compound; symmetry; functional; remark; magnetization M [μ_B/atom]
trigonal W3Sn2; P-3m1, no. 164; r²SCAN; -; 0.00
orthorhombic Zr5O3; Imm2, no. 44; r²SCAN; -; 0.00
orthorhombic Ta2ON2; Cmc2_1, no. 36; r²SCAN; -; 0.00
monoclinic Rh2GeS5; C2/c, no. 15; r2SCAN+rVV10; -; 0.00
rhombohedral BaBiMgOsO6; R3, no. 146; HSE; -; 0.00
NiTi4N3; P63/mmc; r²SCAN; the magnetic order is undecided; 0.03
Mg2FeV4O2(PO4)4(OH)2; P-1; r2SCAN+U; the magnetic order is undecided; 0.36
FeBeSi; P4/nmm; r²SCAN; -; 0.00
cubic Zn3Si7P6; I-43m, no. 217; LAK; -; 0.00
triclinic LaMnRhO4; P-1, no. 2; r2SCAN+U; the magnetic order is undecided; 0.33
monoclinic Nb3V2Ge; C2/c, no. 15; r²SCAN; -; 0.00
monoclinic CsPN2; C2/c, no. 15; HSE; -; 0.00
monoclinic KCaLaGd2Y2O5Cl6; Cm, no. 8; r²SCAN; -; 0.00
tetragonal Ta3Ni4Sn4; I-42m, no. 121; r²SCAN; -; 0.00
α-NiMoO4; -; r2SCAN+U; the magnetic order is undecided; 0.33
triclinic CuSe2; P1, no. 1; r2SCAN+rVV10; -; 0.00
TaSi; P213; r²SCAN; -; 0.00
hexagonal Nb4VN6; P-6c2, no. 188; r²SCAN; -; 0.10
tetragonal In2Ga3N5; P4_2/mmc, no. 131; r²SCAN; -; 0.00
tetragonal NaSr5Ti4V2N12; P4mm, no. 99; GGA-PBEsol; -; 0.00
orthorhombic Ni2HfO4; Pnma, no. 62; r2SCAN+U; -; 0.00
CdMn3Ti2O8; Imm2; r2SCAN+U; -; 0.00
La3SnTe2; P-3m1; r²SCAN; -; 0.00
orthorhombic Ba2CuInS4; Pna2_1, no. 33; r²SCAN; -; 0.00